Computed values

Fr2KScI6 [No. 225], same cell size and shape as Fr2KYI6; PBEsol (remark: without LO-TO splitting); top optical phonon 201 cm⁻¹
Sn3S5Te [No. 157]; vdW-DF-C09 (remark: doubtful: it relaxed to a cell whose proportions differ from the given one's by over 8%; without LO-TO splitting); top optical phonon 309 cm⁻¹